First-principles data

LAK ΔSCF on r2SCAN geometries predicts that a Ti atom (bonded to 5 N at 2.05 to 2.13 Å and 1 O at 2.12 Å; bonded to the added O; 2.2 Å into the electrode from the electrode's outer plane) at O on N's site (in the electrode's outer plane) in a stack of TiN(001)/monoclinic HfO₂(010)/TiN(001) capacitor (remark: atoms' shifts narrowly missed their lab check; one small model of the interface; the stack has a lower, rebuilt form) has a Ti 2p chemical shift relative to the same atom in the absence of the defect of 0.09 eV.